Calculations on Be2SiS4 (P2_1, No. 4) with r2SCAN+rVV10 yield a density of 2.42 g/cm³, an energy above competing phases of 46 meV/atom and a cohesive energy of 4.53 eV/atom.
With Eliashberg theory (on r2SCAN's linear response, with PBEsol's spin-orbit correction), we obtain for pyrite-type iridium ditelluride (spin-orbit: if heavy) a coherence length without defects in r2SCAN, with any correction for spin-orbit coupling of 19 nm, a spread of the superconducting gap over the Fermi surface in r2SCAN, with any correction for spin-orbit coupling of 61 % and a product of λ and the phonons' mean square energy in r2SCAN, with any correction for spin-orbit coupling of 163 meV².
Calculations on Ge2TeCl3 (P3m1) with r2SCAN+rVV10 yield a computed band gap of 0.00 eV.
Calculations on Pt2TiO6 (Pnnm, No. 58) with Boltzmann equation in r2SCAN+U yield a share of the lattice thermal conductivity that is tunnelling between modes at 300 K by the Boltzmann equation in r2SCAN+U of 2.23 %, a ratio of the best direction's lattice thermal conductivity to the worst's at 300 K by the Boltzmann equation in r2SCAN+U of 3.02, a lattice thermal conductivity in its worst direction at 300 K by the Boltzmann equation in r2SCAN+U of 13.60 W/(m K), a mean width of the phonons, as a share of their frequency, at 300 K by the Boltzmann equation in r2SCAN+U of 1.60 % and a mean lattice thermal conductivity at 300 K by the Boltzmann equation in r2SCAN+U of 23.88 W/(m K).